DFT results

Q: What does r²SCAN+rVV10 give for a surface Zr atom (bonded to 6 O, and to N of the adsorbate; 1.5 Å below the adsorbate-free surface's top heavy atom; one of 2 alike) beside intact adsorbed HfCp(NMe2)3 on hydroxylated m-ZrO2(-111) at a bridging OH coverage of 4.5 nm⁻² (0.75 nm⁻² coverage) (remark: partly dissociated, with a bond stretched by over 18%; at best metastable, as a reacted form is lower; a bond of the surface opens)?
A: The shortest bond length Zr-O is 2.08 Å, the longest bond length Zr-O is 2.29 Å and the bond length Zr-N (to the adsorbate) is 2.54 Å.